First-principles data

Compound; Space group; Case; Functional; Electron work function [eV]
Zr6VGa2; #189; (10-10) face, 13.0 Å thick film; r²SCAN; 3.46